When an individual Mn atom on the (10-10) surface of Ru is calculated with transition-state theory on PBEsol (remark: the same calculation in r2SCAN+rVV10 missed its lab check on barriers), the surface-diffusion hop rate per path, second-lowest-barrier direction, 25 °C is 1.3e-05 s⁻¹, the surface-diffusion hop rate per path, second-lowest-barrier direction, 100 °C is 0.040 s⁻¹, the surface-diffusion hop rate per path, second-lowest-barrier direction, 250 °C is 370 s⁻¹ and the surface-diffusion hop rate per path, second-lowest-barrier direction, 400 °C is 58000 s⁻¹.
We ran transition-state theory on RPBE with PBEsol's prefactor on a single O adatom on W(211) (remark: the same calculation in r2SCAN+rVV10 missed its lab check on barriers) and found that its surface-diffusion hop rate per path, second-lowest-barrier direction, 25 °C is 5.1e-17 s⁻¹, its surface-diffusion hop rate per path, second-lowest-barrier direction, 100 °C is 3.6e-11 s⁻¹, its surface-diffusion hop rate per path, second-lowest-barrier direction, 250 °C is 0.00017 s⁻¹ and its surface-diffusion hop rate per path, second-lowest-barrier direction, 400 °C is 0.88 s⁻¹.